First-principles data

PBE0-D3(BJ)/SMD//B3LYP-D4 predicts that the aqueous cleavage of the Hf-O bond of Hf(OH)3-OHf(OH)3 (a cluster model of HfO2) by OH⁻ (3 further explicit waters, etchant at 1 mol/L, hydrolysis) (remark: this method missed its lab check; the metal has fewer neighbors than in many solids, so may react far more easily than its film; the metal may hold too few waters; ωB97M-V's barriers on metals are below measured ones; forms with a further bridge, which can be much lower, were left out) has a Gibbs energy barrier at 25 °C (largest rise from the reactants or any minimum reached first) of 48.6 kJ/mol and a log10 of the Eyring rate per bond in s⁻¹ (25 °C, 1 mol/L of etchant) of 4.3. LC-ωPBE-D3(BJ)/SMD//B3LYP-D4 predicts that the aqueous-phase oxidation of SiF3-GeH3 (a model cluster for SiGe) with H2O2 at the Si-Ge bond (3 further explicit waters, etchant at 1 mol/L, multistep oxidation) (remark: this method missed its lab check; ωB97M-V's barriers for Ge and SiGe are far above those from measured etch rates) has a Gibbs energy barrier at 25 °C (largest rise from the reactants or any minimum reached first) of 78.3 kJ/mol and a log10 of the Eyring rate per bond in s⁻¹ (25 °C, 1 mol/L of etchant) of -0.9. ωB97M-V/C-PCM//B3LYP-D4 predicts that Si-Ge bond oxidation in an aqueous medium with HO2⁻ as the oxidant (SiGe represented by a SiH2F-GeH3 cluster) (3 further explicit waters, etchant at 1 mol/L, multistep oxidation) (remark: this method missed its lab check; another path, with a much lower barrier, may be taken instead; ωB97M-V's barriers for Ge and SiGe are far above those from measured etch rates) has a Gibbs energy barrier at 25 °C (largest rise from the reactants or any minimum reached first) of 37.3 kJ/mol and a log10 of the Eyring rate per bond in s⁻¹ (25 °C, 1 mol/L of etchant) of 6.3. LC-ωPBE-D3(BJ)/SMD//B3LYP-D4 predicts that the aqueous cleavage of the Si-O bond of Si(OH)3-OSiH3 (a cluster model of SiO2) by water (6 further explicit waters, in pure water, associative path) (remark: this method missed its lab check) has a Gibbs energy barrier at 25 °C (largest rise from the reactants or any minimum reached first) of 77.3 kJ/mol and a log10 of the Eyring rate per bond in s⁻¹ (25 °C, in pure water) of -0.7. ωB97M-V/SMD//B3LYP-D4 gives the oxidation of the germanium model compound GeH(OH)2–GeH3 at its Ge–Ge bond by the HO2⁻ anion in water (3 further explicit waters, etchant at 1 mol/L, multistep oxidation) (remark: this method missed its lab check; probably too high, as this functional overestimates saddles with a long O-O bond; ωB97M-V's barriers for Ge and SiGe are far above those from measured etch rates) a Gibbs energy barrier at 25 °C (largest rise from the reactants or any minimum reached first) of 83.7 kJ/mol, a log10 of the Eyring rate per bond in s⁻¹ (25 °C, 1 mol/L of etchant) of -1.9 and a log10 of the second-order Eyring rate constant per bond in L mol⁻¹ s⁻¹ (25 °C, dilute limit) of -1.9. r2SCAN-D4/SMD//B3LYP-D4 gives hydrolytic Si–O bond scission by water alone in aqueous Si(OH)3-OHf(OH)3 (a molecular model of hafnium silicate) (3 further explicit waters, in pure water, associative path) (remark: this method missed its lab check; the metal has fewer neighbors than in many solids, so may react far more easily than its film; the metal may hold too few waters; forms with a further bridge, which can be much lower, were left out) a Gibbs energy barrier at 25 °C (largest rise from the reactants or any minimum reached first) of 70.4 kJ/mol and a log10 of the Eyring rate per bond in s⁻¹ (25 °C, in pure water) of 0.5. PBE0-D3(BJ)/SMD//B3LYP-D4 gives hydrolytic B-O cleavage of B(OH)2-OSi(OH)3 (a cluster representing borosilicate glass) by liquid water (3 further explicit waters, in pure water, associative path) (remark: this method missed its lab check) a Gibbs energy barrier at 25 °C (largest rise from the reactants or any minimum reached first) of 47.1 kJ/mol and a log10 of the Eyring rate per bond in s⁻¹ (25 °C, in pure water) of 4.5. LC-ωPBE-D3(BJ)/SMD//B3LYP-D4 gives the aqueous reaction of water with the SiGe model cluster Si(GeH3)2(OH)-GeH3 that breaks the Si–Ge bond (3 further explicit waters, in pure water, associative path) (remark: this method missed its lab check; a lower path may exist; ωB97M-V's barriers for Ge and SiGe are far above those from measured etch rates) a Gibbs energy barrier at 25 °C (largest rise from the reactants or any minimum reached first) of 100.5 kJ/mol and a log10 of the Eyring rate per bond in s⁻¹ (25 °C, in pure water) of -4.8. ωB97M-V/SMD//B3LYP-D4 gives the aqueous cleavage of the Si-N bond of Si(NH2)3-NHSiF3 (a cluster model of silicon nitride) by HF2⁻ (3 further explicit waters, etchant at 1 mol/L, associative path) (remark: this method missed its lab check; probably overstates the barrier, as another protonated group would leave first; ωB97M-V's Si-N barriers are far below those from measured etch rates) a Gibbs energy barrier at 25 °C (largest rise from the reactants or any minimum reached first) of 78.2 kJ/mol, a log10 of the Eyring rate per bond in s⁻¹ (25 °C, 1 mol/L of etchant) of -0.9 and a log10 of the second-order Eyring rate constant per bond in L mol⁻¹ s⁻¹ (25 °C, dilute limit) of 4.9. ωB97M-V/SMD//B3LYP-D4 predicts that the aqueous-phase reaction of OH⁻ with SiH(SiH3)F-SiH3 (Si cluster model) that breaks the Si-Si bond (3 further explicit waters, etchant at 1 mol/L, associative path) (remark: this method missed its lab check; rough, as its top isn't a saddle) has a Gibbs energy barrier at 25 °C (largest rise from the reactants or any minimum reached first) of 34.3 kJ/mol and a log10 of the Eyring rate per bond in s⁻¹ (25 °C, 1 mol/L of etchant) of 6.8. r2SCAN-D4/SMD//B3LYP-D4 gives the reaction in which OH⁻ cleaves the Zr–N bond of Zr(OH)3-NH2, a model fragment of an oxidised zirconium nitride surface, in an aqueous medium (3 further explicit waters, etchant at 1 mol/L, hydrolysis) (remark: this method missed its lab check; the metal has fewer neighbors than in many solids, so may react far more easily than its film; the metal may hold too few waters; ωB97M-V's barriers on metals are below measured ones) a Gibbs energy barrier at 25 °C (largest rise from the reactants or any minimum reached first) of 35.8 kJ/mol and a log10 of the Eyring rate per bond in s⁻¹ (25 °C, 1 mol/L of etchant) of 6.5. LC-ωPBE-D3(BJ)/SMD//B3LYP-D4 predicts that Ge–O bond cleavage in GeCl3-OGeH3 (a cluster model of GeO2) by H3PO4 in aqueous solution (3 further explicit waters, etchant at 1 mol/L, associative path) (remark: this method missed its lab check) has a Gibbs energy barrier at 25 °C (largest rise from the reactants or any minimum reached first) of 58.9 kJ/mol and a log10 of the Eyring rate per bond in s⁻¹ (25 °C, 1 mol/L of etchant) of 2.5.